- double perovskite LiLa2NbO6: GGA-PBE net magnetization 0.00 μB/atom
- monoclinic K2Cd(N3)4 (P2, monoclinic): r²SCAN net magnetization 0.00 μB/atom
- tetragonal CsGa3 (I-4m2, tetragonal): GGA-PBE net magnetization 0.00 μB/atom
- monoclinic AgAsSe2 (P2/c, monoclinic): r²SCAN net magnetization 0.00 μB/atom
- orthorhombic YIr2BeB (F222, orthorhombic): GGA-PBE net magnetization 0.00 μB/atom
- cubic Tl2SiF6 (Fm-3m, cubic): r²SCAN net magnetization 0.00 μB/atom
- tetragonal SrZnAsF (P4/nmm, tetragonal): r²SCAN net magnetization 0.00 μB/atom
- monoclinic RhNbO4 (C2/m, monoclinic): r²SCAN net magnetization 0.00 μB/atom
- tetragonal MgFeO2 (I4_1/a, tetragonal): r²SCAN+U net magnetization 1.00 μB/atom
- cubic Ca2AuBi (Fm-3m, cubic): r²SCAN+rVV10 net magnetization 0.00 μB/atom
- trigonal Zr4BeC4 (P3m1, trigonal): r²SCAN net magnetization 0.00 μB/atom
- orthorhombic W3CoB4 (Pmm2, orthorhombic): r²SCAN net magnetization 0.00 μB/atom
- cubic ScNi4Rh (F-43m, cubic): GGA-PBEsol net magnetization 0.28 μB/atom
- Sb4Se3SI4 (Pm): optB86b-vdW net magnetization 0.00 μB/atom
- BiTeI (C2/m): r²SCAN+rVV10 net magnetization 0.00 μB/atom
- MnO (I-4m2): r²SCAN+rVV10 net magnetization 0.00 μB/atom